Simulation summary

When an O atom (neighbours Ga at 1.84 Å (which has 4 O), Ga at 1.85 Å (3 O), Zn at 1.93 Å (4 O); 3.35 Å from the defect) at an O vacancy holding one H (charge 0; as H on metal; the missing O was bonded to 2 Ga and 1 Zn; nearest metals Zn at 1.8 Å, Ga at 1.9 Å, Ga at 1.9 Å, Zn at 3.2 Å and In at 3.3 Å) in amorphous InGaZnO4 is calculated with LAK on r2SCAN geometries (remark: a learned potential made the glass; it may ionize in a larger cell; this form is never the stable one in HSE06), the net s spin on the atom (in its PAW sphere) is 0.008 electrons and the net p spin on the atom (in its PAW sphere) is 0.070 electrons.
When AlF2 adsorbed on Rh(111) is calculated with rev-vdW-DF2 (remark: this method missed its lab check), the formation energy (against Al(s), HF(g) and H2(g)) is -4.05 eV.
We ran rev-vdW-DF2//r2SCAN+rVV10 on the etch step (*N)2(*NH)GeF + HF(g) → (*N)2GeF2···*NH2 (HF adding across the Ge-N back bond (to *NH); Ge in place of the reacting Si atom) on NH2/NH-terminated β-Si3N4(0001) (6.0 NH2/nm², 6.0 NH/nm²) (1.50 nm² supercell) (remark: r2SCAN+rVV10 missed its lab check on barriers; a higher saddle may lie on the way) and found that its activation barrier (from the adsorbed state) is 1.00 eV, its transition-state energy (relative to the separated reactants) is 0.28 eV and its reverse barrier is 0.38 eV.
When MoF6 adsorbed on a full inhibitor layer of butylphosphonic acid (bound by BuPO3H2 + OH* → PC4H10O3* + H2O; 3.4 per nm²), less one molecule per cell, on amorphous SiO2 film surface with an areal OH density of 4.1/nm² (in-plane cell area 1.45 nm², pressure of the gas 10 Pa) is calculated with transition-state theory on rev-vdW-DF2//r2SCAN+rVV10 (remark: not checked against measurements; one patch of a glass that a learned potential made; the slab has a lower form; with estimated vibrations), the log10 of the equilibrium fractional coverage by the intact molecule, ignoring reactions (400 °C) is -8.6.